Calculated properties

DFT (LDA) gives anti-CdI2-type dititanium monoxide (space group P3̄m1) (+1.5% biaxial strain in the (0001) plane) a N(E) within ~0.2 eV of EF of 0.355 states/eV per atom, a strain energy per atom of 5.893 meV per atom and an average in-plane normal stress (+ tensile, − compressive) of 5.309 GPa.

RPBE predicts that bcc elemental iron has a N(E) within ~0.2 eV of EF of 0.995 states/eV per atom, a mean carrier speed at the Fermi energy of 3.753 10⁵ m/s, a spin polarization near EF of 42.32 %, a VRH shear modulus G of 70.69 GPa, a Hill-averaged Young's modulus of 186.0 GPa and a C11 of 240.9 GPa. In experiments on Fe (Im-3m), the shear modulus is 80 GPa (average value for common material), the Young's modulus is 211 GPa (bcc) and the C11 is 233.1 GPa (single crystal, 298 K, adiabatic).

DFT (LDA) gives CuInLiS₃ (space group Imm2) (at 6 GPa) a N(E) within ~0.2 eV of EF of 0.320 states/eV per atom.

DFT-PBEsol gives AuCSr₂ (space group Cmcm) a N(E) within ~0.2 eV of EF of 0.695 states/eV per atom.

DFT (LDA) gives MoS₃SeV (space group P3m1) (on the lattice of NbMoS3Se) a N(E) within ~0.2 eV of EF of 0.349 states/eV per atom, a spin polarization near EF of -32.83 % and a largest local magnetic moment (spin contribution) of 0.666 Bohr magnetons.

DFT-PBEsol predicts that BiCl₆Cs₂Hg (space group P4/mmm) has a N(E) within ~0.2 eV of EF of 0.192 states/eV per atom.

DFT-PBEsol gives Zr4C3 (space group R-3m) a N(E) within ~0.2 eV of EF of 0.430 states/eV per atom.

DFT-PBEsol gives BiO₆RuSc₂ (space group R3) (at 5 GPa) a N(E) within ~0.2 eV of EF of 0.438 states/eV per atom, a spin polarization near EF of -92.88 % and a largest local magnetic moment (spin contribution) of 0.751 Bohr magnetons.

PW91 gives CN₃Nb₂Ti₂ (space group I4/mmm) a N(E) within ~0.2 eV of EF of 0.407 states/eV per atom.

DFT-PBE predicts that HfCoNiSi2 (space group I-4m2) (+1.2% shear strain between [001] and [110]) has a N(E) within ~0.2 eV of EF of 0.536 states/eV per atom, a spin polarization near EF of 9.43 % and a largest local magnetic moment (spin contribution) of 0.524 Bohr magnetons.

AM05 predicts that C₂NbTi (space group P6̄m2) has a N(E) within ~0.2 eV of EF of 0.684 states/eV per atom and a mean carrier speed at the Fermi energy of 2.800 10⁵ m/s.

rev-vdW-DF2 predicts that C15 HfZn2 (space group Fd-3m) has a N(E) within ~0.2 eV of EF of 1.125 states/eV per atom.

optB88-vdW gives hafnium tin carbide MAX phase a N(E) within ~0.2 eV of EF of 0.356 states/eV per atom.

DFT-PBEsol predicts that a free-standing 2D crystal of S₂Se₂VW (+1% uniaxial strain in its plane, at right angles to a shortest lattice vector) has a N(E) within ~0.2 eV of EF of 0.572 states/eV per atom, a strain energy per atom of 0.919 meV per atom and a uniaxial stress (tension positive) of 1.070 N/m.

DFT-PBE predicts that Co₃GeSi₂Ti₃ (space group P6̄) (-1.2% uniaxial strain along [1-100]) has a N(E) within ~0.2 eV of EF of 0.702 states/eV per atom.

DFT (LDA) gives Ag₃In₃Mg₂ (space group P6̄m2) (-2.4% biaxial strain in the (0001) plane) a N(E) within ~0.2 eV of EF of 0.267 states/eV per atom, a strain energy per atom of 6.516 meV per atom and an average in-plane normal stress (+ tensile, − compressive) of -2.481 GPa.

PW91 gives a free-standing 2D crystal of Mn₂P₂S₃Te₃ (+1% biaxial strain in its plane) a N(E) within ~0.2 eV of EF of 0.348 states/eV per atom, a spin polarization near EF of 49.37 % and a largest local magnetic moment (spin contribution) of 4.069 Bohr magnetons.

SCC-DFTB (tight binding) predicts that beta-tin elemental silicon (space group I4₁/amd) has a N(E) within ~0.2 eV of EF of 0.403 states/eV per atom, a mean carrier speed at the Fermi energy of 10.90 10⁵ m/s, a VRH shear modulus G of 82.83 GPa, a Hill-averaged Young's modulus of 209.2 GPa, an energy difference ΔE with respect to the Cmcm phase of 278.9 meV per atom and a Hill-averaged Poisson ratio of 0.263. Experiment gives Si (Fd-3m) a shear modulus of 68.1 GPa (treated as isotropic solid) and a Poisson's ratio of 0.27 (298 K). Experiment gives Si (phase not stated) a Young's modulus of 160 GPa (membrane material).

LDA (VWN) predicts that purple plague (gold dialuminide) (-1% uniaxial strain along [111]) has a N(E) within ~0.2 eV of EF of 0.307 states/eV per atom and a mean carrier speed at the Fermi energy of 10.77 10⁵ m/s.

DFT (LDA) gives Li2CuAs (space group Fm-3m) a N(E) within ~0.2 eV of EF of 0.295 states/eV per atom and a mean carrier speed at the Fermi energy of 6.062 10⁵ m/s.

r2SCAN+D3(BJ) gives PbSi₃Sn₆ (space group Cm) a N(E) within ~0.2 eV of EF of 0.018 states/eV per atom.

DFT-r2SCAN predicts that PdNi3GeSi3 (space group Pm) (+2% biaxial strain in the (100) plane) has a N(E) within ~0.2 eV of EF of 0.293 states/eV per atom, a strain energy per atom of 8.471 meV per atom and an average in-plane normal stress (+ tensile, − compressive) of 4.933 GPa.

MS2 gives fcc palladium (+2% biaxial strain in the (001) plane) a N(E) within ~0.2 eV of EF of 1.874 states/eV per atom and a mean carrier speed at the Fermi energy of 3.202 10⁵ m/s.

DFT-PBE predicts that CHfSnW (space group R3m) has a N(E) within ~0.2 eV of EF of 0.504 states/eV per atom and a mean carrier speed at the Fermi energy of 4.831 10⁵ m/s.